First-principles data

r2SCAN predicts that LaRu2C2 (No. 70) has a bulk modulus of 215 GPa.

r2SCAN+U predicts that NaNiCo3O8 (No. 12) has a bulk modulus of 67 GPa.

r2SCAN predicts that CaMg4Ir (No. 51) has a bulk modulus of 45 GPa.

r2SCAN gives NbW3Mo2 (Imma) a bulk modulus of 279 GPa.

r2SCAN gives NiCuSb2 (No. 164) a bulk modulus of 102 GPa.

r2SCAN predicts that Pd4Se (No. 114) has a bulk modulus of 149 GPa.

r2SCAN gives YNiSi2 (Cmcm) a bulk modulus of 131 GPa.

r2SCAN+U+rVV10 predicts that Cu2Mg(PO4)2 (No. 1) has a bulk modulus of 100 GPa.

PBEsol gives CaTaN2 (R-3m) a bulk modulus of 215 GPa.

r2SCAN+rVV10 predicts that Sc4Co7Ge6 (No. 229) has a bulk modulus of 149 GPa.

r2SCAN predicts that BaCaSn (No. 62) has a bulk modulus of 30 GPa.

r2SCAN predicts that Cu2ZnSiTe2Se2 (C2) has a bulk modulus of 62 GPa.